Calculated properties

Formula	Symmetry	Case	Theory	Remark	Result
silicon carbide	P6₃mc	lattice Si atom given an initial recoil energy, 4H polytype, on one of the polytype's inequivalent sites, bonded to 4 C, 192-atom cell at 0 K, kicked about 3° off the line of one of its bonds, towards that neighbour, 3° from pointing at a bonded neighbour, 109° from the c axis, on a line that passes 0.1 Å from the C atom 1.9 Å ahead, one trajectory after a recoil of 22.6 eV	PBEsol on r2SCAN geometries	not checked against measurements	E_stored (relaxed defect configuration) 5.90 eV
ordered Si₀.₅Ge₀.₅	F-43m	lattice Ge atom given an initial recoil energy, bonded to 4 Si, 144-atom cell at 0 K, kicked about 3° off [100], 52° from pointing at a bonded neighbour, on a line that passes 1.8 Å from the Si atom 4.2 Å ahead, one trajectory after a recoil of 17.2 eV	HSE06 on r2SCAN geometries	not checked against measurements	E_stored (relaxed defect configuration) 7.12 eV
Si3N4	-	recoiling Si atom, β-Si3N4 structure, bonded to 4 N, 182-atom cell at 0 K, kicked about 3° off the line of one of its bonds, towards that neighbour, 3° from pointing at a bonded neighbour, 90° from the c axis, on a line that passes 0.1 Å from the N atom 1.7 Å ahead	r2SCAN molecular dynamics	not checked against measurements	stored energy of the relaxed damage for a recoil energy of 22.6 eV 9.28 eV; stored energy of the relaxed damage for a recoil energy of 24.8 eV 9.28 eV
aluminum nitride	P6₃mc	lattice N atom given an initial recoil energy, wurtzite structure, bonded to 4 Al, 192-atom cell at 0 K, kicked about 3° off the line of one of its bonds, towards that neighbour, 3° from pointing at a bonded neighbour, 71° from the c axis, on a line that passes 0.1 Å from the Al atom 1.9 Å ahead	r2SCAN molecular dynamics	not checked against measurements	stored energy of the relaxed damage for a recoil energy of 39.1 eV 11.65 eV; stored energy of the relaxed damage for a recoil energy of 42.8 eV 11.65 eV
SiO2	-	recoiling O atom, α-quartz structure, bonded to 2 Si, 180-atom cell at 0 K, kicked along [1 -0.75 -0.25 0.2], 66° from pointing at a bonded neighbour, on a line that passes 1.4 Å from the O atom 3.0 Å ahead, one trajectory after a recoil of 17.2 eV	PBEsol on r2SCAN geometries	not checked against measurements	E_stored (relaxed defect configuration) 7.36 eV
hafnium oxide	-	lattice O atom given an initial recoil energy, monoclinic baddeleyite structure, axes a < b < c, β = 99°, bonded to 4 Hf, 192-atom cell at 0 K, kicked along [0.17 -1 0.28], 30° from pointing at a bonded neighbour, on a line that passes 1.1 Å from the Hf atom 1.9 Å ahead, one trajectory after a recoil of 35.7 eV	PBEsol on r2SCAN geometries	not checked against measurements	E_stored (relaxed defect configuration) 5.40 eV
MgO	Fm-3m	recoiling O atom, bonded to 6 Mg, 184-atom cell at 0 K, kicked about 3° off [110], 44° from pointing at a bonded neighbour, on a line that passes 0.2 Å from the O atom 3.0 Å ahead, one trajectory after a recoil of 20.6 eV	HSE06 on r2SCAN geometries	not checked against measurements	E_stored (relaxed defect configuration) 9.68 eV
germanium	Fd-3m	lattice Ge atom given an initial recoil energy, bonded to 4 Ge, 144-atom cell at 0 K, kicked about 3° off [111], 3° from pointing at a bonded neighbour, on a line that passes 0.1 Å from the Ge atom 2.5 Å ahead, one trajectory after a recoil of 11.9 eV	HSE06 on r2SCAN geometries	not checked against measurements	E_stored (relaxed defect configuration) 6.19 eV